## Hf adatom on a free-standing graphene monolayer with one missing C atom
HSE06+rVV10 on r2SCAN+rVV10 geometries results
remark: not checked against measurements; leaving the opening costs more
cross-layer diffusion barrier starting at the landing site: 5.29 eV

## single Mo atom on free-standing monolayer 1H-WSe2 with a V_WSe3 vacancy complex (one W and three neighbouring Se, cut from the upper face)
RPBE on r2SCAN+rVV10 geometries results
remark: not checked against measurements; a trap on the path costs more to leave; leaving the opening costs more
Ea for penetration of the sheet from above, from the landing site: 0.87 eV
permeation barrier through the sheet from the lower side, relative to the adsorption site where the atom lands: 0.20 eV

## single Cr atom on S-deficient freestanding monolayer 1H-MoS2, one S atom removed from the top surface
rev-vdW-DF2 on r2SCAN+rVV10 geometries results
remark: not checked against measurements; assumes that the spin changes freely
Ea for penetration of the sheet from above, from the landing site: 2.93 eV
permeation barrier through the sheet from the lower side, relative to the adsorption site where the atom lands: 1.83 eV

## one Zn atom on a free-standing 1H-MoSe2 monolayer with an Se tetravacancy, two adjacent sites vacant in both the top and bottom faces
RPBE on r2SCAN+rVV10 geometries results
remark: not checked against measurements; assumes that the spin changes freely; leaving the opening costs more
cross-layer diffusion barrier starting at the landing site: 0.64 eV

## one Na atom on free-standing monolayer 1H-WS2 with one W vacancy
RPBE on r2SCAN+rVV10 geometries results
remark: not checked against measurements; leaving the opening costs more
cross-layer diffusion barrier starting at the landing site: 1.24 eV

## one Fe atom on free-standing graphene with a four-atom hole (one C and its three neighbours) whose 6 rim atoms each carry one H
RPBE on r2SCAN+rVV10 geometries results
remark: not checked against measurements
cross-layer diffusion barrier starting at the landing site: 0.93 eV

## one Na atom on a free-standing 1H-MoS2 monolayer with an S tetravacancy, two adjacent sites vacant in both the top and bottom faces
r2SCAN+rVV10 results
remark: not checked against measurements
cross-layer diffusion barrier starting at the landing site: 3.82 eV

## Cs adatom on free-standing N-doped monovacancy graphene, with the 3 atoms around the C vacancy replaced by N
r2SCAN+rVV10 results
remark: not checked against measurements; assumes that the spin changes freely
cross-layer diffusion barrier starting at the landing site: 11.51 eV

## Al adatom on a free-standing graphene monolayer with one missing C atom
RPBE on r2SCAN+rVV10 geometries results
remark: not checked against measurements; leaving the opening costs more
cross-layer diffusion barrier starting at the landing site: 1.74 eV

## single Li atom on Se-deficient freestanding monolayer 1H-MoSe2, one Se atom removed from the top surface
RPBE on r2SCAN+rVV10 geometries results
remark: not checked against measurements; the top is a crossing of two electronic states
Ea for penetration of the sheet from above, from the landing site: 3.76 eV
permeation barrier through the sheet from the lower side, relative to the adsorption site where the atom lands: 3.36 eV

## one tin atom on a suspended hexagonal BN single layer with one boron monovacancy
RPBE on r2SCAN+rVV10 geometries results
remark: not checked against measurements; the path didn't fully converge; leaving the opening costs more
cross-layer diffusion barrier starting at the landing site: 3.70 eV

## isolated Ir atom on defective free-standing ML 1T-HfSe2 (one V_Se, upper Se sublayer)
RPBE on r2SCAN+rVV10 geometries results
remark: not checked against measurements; may not be converged; leaving the opening costs more
Ea for penetration of the sheet from above, from the landing site: 1.89 eV
permeation barrier through the sheet from the lower side, relative to the adsorption site where the atom lands: 1.22 eV